A two-dimensional crystal of MoSnSe4 was studied in GGA-PBEsol, where its workfunction equals 5.21 eV. monoclinic AlBNSb (Cm, #8) was studied in r2SCAN+rVV10, where its E_form equals -0.21 eV atom⁻¹.